Crystal & Case & Theory & Bi–N(ligand ring) bond length (mean) [Å] & Mean bismuth–oxygen distance for coordinated OH⁻ [Å] & Average bismuth–water bond length [Å] & Total number of HBs donated to the outer solvating waters & nHB accepted from outer-shell waters \\
\hline
aqueous [Bi(C3H4N2)(OH)(H2O)4]²⁺ & pentagonal pyramidal, singlet, ligand bound by 1 ring N, protonated at ring N; ligand, in any protonation state: pyrazole & B3LYP-D4/C-PCM with 12 explicit outer waters & 2.477 & 2.133 & 2.519 & 9 & 2 \\